Calculated properties

Within ωB97X-D3(BJ), the reaction of Nb(OH)₂F₃ with H₂O to form Nb(OH)₃F₂ and HF in the gas phase is found to have a Nb–F interatomic distance for the bond that reacts in the first reactant of 1.90 angstrom, a Mayer bond order of the first reactant's reacting niobium–fluorine bond of 0.86, a Hirshfeld charge of Nb in the first reactant of 1.10 e, a separation between the H and O atoms of the second reactant's reacting bond of 0.96 angstrom and a Mayer bond order (MBO) of the reactive H–O bond in the second reactant of 1.00.